Computed values

Within RPBE on rescaled r2SCAN geometries, an additional Cl atom in a-Ta50N32O18 (in one cell, at the most stable site, with nearby atoms Ta 2.47, Ta 2.55, Ta 2.75, Ta 2.77 Å away, without zero-point energy) (remark: not checked against measurements; a cell of the glass isn't fully settled; a most stable site has a host atom moved to another place, and a lower one may have been missed; a learned potential made the glass) is found to have a solution energy at the most stable site (per atom, from Cl2 gas) of -0.73 eV.